DFT results

When a neutral Va_{O} center in Sr₈HfIr₄Ta₃O₂₄ (space group P1̄) is calculated with r²SCAN, the change in total cell magnetization due to one vacancy is -0.18 Bohr magnetons.